First-principles data

[MACE-MPA-0 (machine-learned potential)] tetragonal yttrium oxychloride (P4/nmm), (100) face, 5.9 Å thick film: surface energy = 0.8 J/m²
[PBEsol] Ge1 Pt2 Si1 (P21/m), (010) face, 7.3 Å thick film: surface energy = 1.5 J/m²
[PBE] rutile titanium dioxide (P42/mnm), (100) face, 7.0 Å thick film: surface energy = 0.7 J/m² [observed: TiO2 (rutile, P42/mnm): mean surface energy 2.2 J/m² (surface enthalpy)]
[PBEsol] Co2 Ni1 Si6 (P-3m1), (11-20) face, 3.8 Å thick film: surface energy = 1.8 J/m²
[PBEsol] Cu2 Ge2 Th1 (I4/mmm), (100) face, 8.3 Å thick film: surface energy = 1.6 J/m²
[PBE+D3(BJ)] Al1 Ga1 Sb2 (R3m), (11-20) face, 6.5 Å thick film (remark: doubtful: it includes the strain energy of another functional's geometry): surface energy = 0.7 J/m²
[SCAN] Be1 Cd2 S1 Se2 (Imm2), (010) face, 6.1 Å thick film (remark: doubtful: it includes the strain energy of another functional's geometry): surface energy = 0.5 J/m²
[r²SCAN] Al4 Ga1 Sb5 (Imm2), (100) face, 6.5 Å thick film (remark: doubtful: it includes the strain energy of another functional's geometry): surface energy = 0.7 J/m²
[MACE-MPA-0 (machine-learned potential)] As2 Ga1 In2 Sb1 (P3m1), (11-20) face, 6.6 Å thick film: surface energy = 0.4 J/m²
[revPBE] Cs2GeCl6 (Fm-3m), (111) surface, 11.8 Å film (remark: doubtful: it includes the strain energy of another functional's geometry): surface energy = 0.0 J/m²
[PET-OMat-S (machine-learned potential)] As1 B1 Bi1 In1 (R3m), (11-20) face, 8.3 Å thick film: surface energy = 0.4 J/m²
[PET-MAD-S 1.6 (machine-learned potential)] Mo4 W1 (Fmmm), (010) face, 4.4 Å thick film: surface energy = 2.9 J/m²
[PBEsol] FeGa3 (P42/mnm), (001) surface, 9.7 Å film (remark: doubtful): surface energy = 2.0 J/m²
[EAM (force field)] Au1 Ni2 (C2/m), (100) face, 6.5 Å thick film: surface energy = 1.1 J/m²
[rev-vdW-DF2] Pt1 W1 (Pmma), (001) face, 5.0 Å thick film (remark: doubtful: it includes the strain energy of another functional's geometry): surface energy = 2.5 J/m²
[PBE] potassium hydrosulfide (P21/m), (010) face, 7.3 Å thick film (remark: doubtful: it includes the strain energy of another functional's geometry): surface energy = 0.2 J/m²
[LDA] Fe1 Ni1 (R-3m), (10-10) face, 3.6 Å thick film (remark: doubtful: it includes the strain energy of another functional's geometry): surface energy = 3.2 J/m²
[PBEsol] Au1 Ca3 (Pnma), (100) face, 7.8 Å thick film: surface energy = 0.6 J/m²
[r²SCAN] Ge1 Si1 Ti1 (C2/c), (001) face, 10.9 Å thick film (remark: doubtful: it includes the strain energy of another functional's geometry): surface energy = 1.8 J/m²
[EAM (force field)] Co1 Cu1 (R-3m), (11-20) face, 8.6 Å thick film: surface energy = 2.0 J/m²
[MACE-MPA-0 (machine-learned potential)] Fe2B (I4/mcm), (101) surface, 7.9 Å film: surface energy = 2.7 J/m²
[PBEsol] Ni (Fm-3m), (001) surface, 5.2 Å film: surface energy = 2.6 J/m² [observed: Ni (Fm-3m): mean surface energy 1.9 J/m²]
[PBE] zinc metastannate (C2/m), (001) face, 7.7 Å thick film: surface energy = 0.8 J/m²
[PBEsol] Cd1 In1 (P4/nmm), (110) face, 6.7 Å thick film: surface energy = 0.5 J/m²